{"compound": "La-doped polar orthorhombic HfO2 (Pca2₁) with La on 6.25% of cation sites and charge-compensating vacancies on 1.56% of O sites", "system": "(001)-oriented film at -1% epitaxial strain, biaxial, one Hf30La2O63 special quasirandom structure, uniform switching through the t-phase", "method": "r2SCAN+rVV10", "remark": "not checked against measurements; the tetragonal structure is distorted", "ΔEsw (switching barrier) [meV per formula unit]": 78.3, "energy difference between the reversed and initial states at fixed dopant positions [meV per formula unit]": 50.3, "spontaneous polarization Ps (half the switched charge along c) [μC/cm2]": 50.3}
{"compound": "polar orthorhombic Hf0.5Zr0.5O2 (space group Pca2_1) with 12.5% of the cations replaced by La and 6.25% by Mo", "system": "0 GPa, one Hf13Zr13La4Mo2O64 quasirandom supercell, lowest of the unconstrained ferroelectric switching paths found, 32 formula units", "method": "DFT (r2SCAN)", "remark": "not checked against measurements; the path passes a structure below both polar states; its saddle is one of uniform reversal", "ΔEsw (switching barrier) [meV per formula unit]": 1.6}
{"compound": "wurtzite AlN with Ca on 8.33% of the cation sites and Ti on 8.33% of the cation sites", "system": "(0001) film at -1% biaxial strain, one quasi-random Al40Ca4Ti4N48 cell, uniform polarization reversal through the layered hexagonal structure", "method": "DFT (LDA)", "remark": "not checked against measurements", "ΔEsw (switching barrier) [meV per formula unit]": 401.2, "energy difference between the reversed and initial states at fixed dopant positions [meV per formula unit]": 14.0, "spontaneous polarization Ps (half the switched charge along c) [μC/cm2]": 132.7}
{"compound": "Pca2₁ ZrO2 with 3.12% Sc on cation sites and 1.56% Cl on anion sites", "system": "σ = 0, one Zr31ScO63Cl SQS supercell, coherent polarization reversal with polar/spacer layer exchange", "method": "HSE06 on r2SCAN+rVV10 geometries", "remark": "not checked against measurements; the band's highest image may be no saddle; may be too low, as this method's own top may lie elsewhere; another path to the same state is lower", "ΔEsw (switching barrier) [meV per formula unit]": 35.6}
{"compound": "wurtzite Al0.75Sc0.25N carrying Ca on the cation sublattice at 2.08% site occupancy and O on the anion sublattice at 2.08% site occupancy", "system": "0 GPa, one Al35Sc12CaN47O quasirandom supercell, lowest of the unconstrained ferroelectric switching paths found, 48 formula units", "method": "DFT (r2SCAN)", "remark": "not checked against measurements", "ΔEsw (switching barrier) [meV per formula unit]": 75.5}
{"compound": "wz-ZnO:Na,In with 25% Na and 25% In as percentages of all cation sites", "system": "zero stress, single Zn24Na12In12O48 SQS, homogeneous polarization switching via the nonpolar h-BN-like phase", "method": "DFT (r2SCAN)", "remark": "not checked against measurements", "ΔEsw (switching barrier) [meV per formula unit]": 19.8, "energy difference between the reversed and initial states at fixed dopant positions [meV per formula unit]": -5.4, "spontaneous polarization Ps (half the switched charge along c) [μC/cm2]": 62.3}
{"compound": "wurtzite AlN with Hf on 6.25% of the cation sites and compensating vacancies on 2.08% of the cation sites", "system": "(0001) film at -3% biaxial strain, one quasi-random Al44Hf3N48 cell, lowest unconstrained path found for polarization reversal in 48 formula units", "method": "DFT (LDA)", "remark": "not checked against measurements", "ΔEsw (switching barrier) [meV per formula unit]": 86.4}
{"compound": "La-doped ferroelectric orthorhombic HfO2 (Pca2_1) with 12.5% of the cations substituted, the dopants clustered on neighboring sites and charge-compensating vacancies on 3.12% of the O sites", "system": "stress-free conditions, Hf28La4O62 computational cell, concerted polarization reversal of the whole cell via the tetragonal state", "method": "r2SCAN+rVV10", "remark": "not checked against measurements; the polar phase is strongly distorted", "ΔEsw (switching barrier) [meV per formula unit]": 16.5, "energy difference between the reversed and initial states at fixed dopant positions [meV per formula unit]": 0.2, "spontaneous polarization Ps (half the switched charge along c) [μC/cm2]": 38.9}
{"compound": "wz-AlN:Sr,Sn with 12.5% Sr and 12.5% Sn as percentages of all cation sites", "system": "zero stress, single Al36Sr6Sn6N48 SQS, homogeneous polarization switching via the nonpolar h-BN-like phase", "method": "DFT (r2SCAN)", "remark": "not checked against measurements", "ΔEsw (switching barrier) [meV per formula unit]": 286.9, "energy difference between the reversed and initial states at fixed dopant positions [meV per formula unit]": -14.7, "spontaneous polarization Ps (half the switched charge along c) [μC/cm2]": 121.8}
{"compound": "Sc-doped wurtzite Zn0.67Mg0.33O with Sc on 8.33% of cation sites and charge-compensating vacancies on 4.17% of cation sites", "system": "0 GPa, one Zn26Mg16Sc4O48 quasirandom supercell, lowest of the unconstrained ferroelectric switching paths found, 48 formula units", "method": "HSE06 on r2SCAN+rVV10 geometries", "remark": "not checked against measurements; its saddle is one of uniform reversal", "ΔEsw (switching barrier) [meV per formula unit]": 16.8}
{"compound": "vacancy-compensated, anion-doped Pca2₁ ZrO2 with C on 1.56% of anion sites and 1.56% of O sites empty", "system": "uniform P → −P switching, O through the cation planes via Pbcm, unstressed Zr32CO62 cell", "method": "DFT (PBEsol)", "remark": "not checked against measurements", "ΔEsw (switching barrier) [meV per formula unit]": 157.7, "energy difference between the reversed and initial states at fixed dopant positions [meV per formula unit]": 0.1, "spontaneous polarization Ps (half the switched charge along c) [μC/cm2]": 73.7}
{"compound": "wurtzite GaN with Zn on 8.33% of the cation sites and Zr on 8.33% of the cation sites", "system": "(0001) film at 0% biaxial strain, one quasi-random Ga40Zn4Zr4N48 cell, lowest unconstrained path found for polarization reversal in 48 formula units", "method": "DFT (LDA)", "remark": "not checked against measurements", "ΔEsw (switching barrier) [meV per formula unit]": 103.5}
{"compound": "polar orthorhombic HfO2 (space group Pca2_1) with 6.25% of the cations replaced by Al and 3.12% by Mo", "system": "0 GPa, one Hf29Al2MoO64 quasirandom supercell, lowest of the unconstrained ferroelectric switching paths found, 32 formula units", "method": "r2SCAN+rVV10", "remark": "not checked against measurements; the saddle is unconfirmed", "ΔEsw (switching barrier) [meV per formula unit]": 36.1}
{"compound": "Zn-doped polar orthorhombic ZrO2 (Pca2₁) with Zn on 3.12% of cation sites and charge-compensating vacancies on 1.56% of O sites", "system": "(111)-oriented film at -2% epitaxial strain, biaxial, one Zr31ZnO63 special quasirandom structure, uniform switching through the t-phase", "method": "DFT (PBEsol)", "remark": "not checked against measurements", "ΔEsw (switching barrier) [meV per formula unit]": 25.6, "energy difference between the reversed and initial states at fixed dopant positions [meV per formula unit]": 8.9, "spontaneous polarization Ps (half the switched charge along c) [μC/cm2]": 52.7}
{"compound": "Sn-doped polar orthorhombic HfO2 (Pca2₁) with Sn on 6.25% of cation sites", "system": "(111)-oriented film at -2% epitaxial strain, biaxial, one Hf30Sn2O64 special quasirandom structure, uniform switching through the t-phase", "method": "DFT (LDA)", "remark": "not checked against measurements", "ΔEsw (switching barrier) [meV per formula unit]": 63.6, "energy difference between the reversed and initial states at fixed dopant positions [meV per formula unit]": -2.6, "spontaneous polarization Ps (half the switched charge along c) [μC/cm2]": 59.6}
{"compound": "wurtzite ZnO with Hf on 4.17% of the cation sites and compensating vacancies on 4.17% of the cation sites", "system": "stress-free, one quasi-random Zn44Hf2O48 cell, uniform polarization reversal through the layered hexagonal structure", "method": "r2SCAN+rVV10", "remark": "not checked against measurements", "ΔEsw (switching barrier) [meV per formula unit]": 71.1, "energy difference between the reversed and initial states at fixed dopant positions [meV per formula unit]": 16.5, "spontaneous polarization Ps (half the switched charge along c) [μC/cm2]": 76.8}
{"compound": "wz-ZnS with a cation-site Cd concentration of 41.7%", "system": "0 GPa, one Zn28Cd20S48 quasirandom supercell, lowest of the unconstrained ferroelectric switching paths found, 48 formula units", "method": "DFT (LDA)", "remark": "not checked against measurements", "ΔEsw (switching barrier) [meV per formula unit]": 80.0}
{"compound": "wz-AlN:Ca,Zr with 8.33% Ca and 8.33% Zr as percentages of all cation sites", "system": "(0001) film, biaxial strain ε = +1%, one Al40Ca4Zr4N48 quasirandom cell, lowest-lying unconstrained +P to −P path found, 48 f.u.", "method": "DFT (PBEsol)", "remark": "not checked against measurements", "ΔEsw (switching barrier) [meV per formula unit]": 64.6}
{"compound": "Sr-doped polar orthorhombic ZrO2 (Pca2₁) with Sr on 6.25% of cation sites and charge-compensating vacancies on 3.12% of O sites", "system": "(111) epitaxial film, biaxial strain of -2%, alloy modelled by one Zr30Sr2O62 SQS, spatially uniform switching by oxygen transit through the metal planes, via Pbcm", "method": "r2SCAN+rVV10", "remark": "not checked against measurements", "ΔEsw (switching barrier) [meV per formula unit]": 106.3, "energy difference between the reversed and initial states at fixed dopant positions [meV per formula unit]": 0.7, "spontaneous polarization Ps (half the switched charge along c) [μC/cm2]": 62.4, "out-of-plane component of the spontaneous polarization (Ps) [μC/cm2]": 37.2}
{"compound": "polar orthorhombic Hf0.5Zr0.5O2 (space group Pca2_1) with 6.25% of the cations replaced by Ba and 12.5% by Ta", "system": "cell relaxed to zero stress, single Hf13Zr13Ta4Ba2O64 SQS, all units switched together via the tetragonal structure", "method": "DFT (LDA)", "remark": "not checked against measurements", "ΔEsw (switching barrier) [meV per formula unit]": 40.9, "energy difference between the reversed and initial states at fixed dopant positions [meV per formula unit]": -14.2, "spontaneous polarization Ps (half the switched charge along c) [μC/cm2]": 56.6}
{"compound": "Er-doped polar orthorhombic ZrO2 (Pca2₁) with Er on 6.25% of cation sites and charge-compensating vacancies on 1.56% of O sites", "system": "(001) film, biaxial strain ε = -2%, one Zr30Er2O63 quasirandom cell, lowest-lying unconstrained +P to −P path found, 32 f.u.", "method": "DFT (PBEsol)", "remark": "not checked against measurements", "ΔEsw (switching barrier) [meV per formula unit]": 23.2}
{"compound": "wz-GaN:Mg,Ti with 16.7% Mg and 16.7% Ti as percentages of all cation sites", "system": "film orientation (0001), biaxial strain -2%, one Ga32Mg8Ti8N48 SQS, switching path: uniform, via layered hexagonal", "method": "DFT (r2SCAN)", "remark": "not checked against measurements", "ΔEsw (switching barrier) [meV per formula unit]": 490.0, "energy difference between the reversed and initial states at fixed dopant positions [meV per formula unit]": 1.5, "spontaneous polarization Ps (half the switched charge along c) [μC/cm2]": 135.4}
{"compound": "In-doped wurtzite ZnO with In on 8.33% of cation sites and charge-compensating vacancies on 4.17% of cation sites", "system": "0 GPa, one Zn42In4O48 quasirandom supercell, lowest of the unconstrained ferroelectric switching paths found, 48 formula units", "method": "DFT (PBEsol)", "remark": "not checked against measurements", "ΔEsw (switching barrier) [meV per formula unit]": 40.3}
{"compound": "vacancy-compensated, anion-doped Pca2₁ Hf0.5Zr0.5O2 with N on 3.12% of anion sites and 1.56% of O sites empty", "system": "(111)-oriented film at -2% epitaxial strain, biaxial, one Hf16Zr16O61N2 special quasirandom structure, uniform switching through the t-phase", "method": "DFT (PBEsol)", "remark": "not checked against measurements; the tetragonal structure is distorted", "ΔEsw (switching barrier) [meV per formula unit]": 44.7, "energy difference between the reversed and initial states at fixed dopant positions [meV per formula unit]": 25.1, "spontaneous polarization Ps (half the switched charge along c) [μC/cm2]": 52.7}